ZnGdTlS3 (Cmcm) was studied in r2SCAN+rVV10, where its mean atomic spin moment of gadolinium including its induced spin density equals 7 μ_B.
Within r2SCAN, Ga2CuRh4V (P4/mmm) is found to have a mean atomic spin moment of vanadium including its induced spin density of 1.41 μ_B.
Rh2CoV (P4/mmm) was studied in r2SCAN, where its mean atomic spin moment of vanadium including its induced spin density equals 0.65 μ_B and its mean atomic spin moment of cobalt including its induced spin density equals 2.24 μ_B.
Within r2SCAN+U, Bi2MnInO6 (P1) is found to have a mean atomic spin moment of manganese including its induced spin density of 4 μ_B.
Within r2SCAN, BaSrMnSe3 (Pnma) is found to have a mean atomic spin moment of manganese including its induced spin density of 4.92 μ_B.
CrLuBa3S6 (R-3c) was studied in r2SCAN+rVV10, where its mean atomic spin moment of chromium including its induced spin density equals 3 μ_B.
RuCaRbCl6 (P312) was studied in r2SCAN+rVV10, where its mean atomic spin moment of ruthenium including its induced spin density equals 1 μ_B.
selenate jarosite RbFe3Se2O14H6 was studied in r2SCAN+U, where its mean atomic spin moment of iron including its induced spin density equals 5 μ_B.
Within r2SCAN+U+rVV10, TcFe2Br8 (C2/m) is found to have a mean atomic spin moment of iron including its induced spin density of 4 μ_B and a mean atomic spin moment of technetium including its induced spin density of 3 μ_B.
Within r2SCAN, MnBi2Cs2S5 (Pnma) is found to have a mean atomic spin moment of manganese including its induced spin density of 4.91 μ_B.
Within r2SCAN+rVV10, TcAg2I6 (R-3) is found to have a mean atomic spin moment of technetium including its induced spin density of 3 μ_B.
MgY2C (P63/mmc) was studied in r2SCAN, where its mean atomic spin moment of yttrium including its induced spin density equals 0.26 μ_B.
Within r2SCAN+U+rVV10, VSn2Cl6 (P21/c) is found to have a mean atomic spin moment of vanadium including its induced spin density of 3 μ_B.
PtCoLi4O6 (C2) was studied in r2SCAN+U, where its mean atomic spin moment of cobalt including its induced spin density equals 1 μ_B.
Within r2SCAN, VCaSeO6 (P-31c) is found to have a mean atomic spin moment of vanadium including its induced spin density of 1 μ_B.
Within r2SCAN, AlCo2Dy2 (Immm) is found to have a mean atomic spin moment of cobalt including its induced spin density of 0.74 μ_B.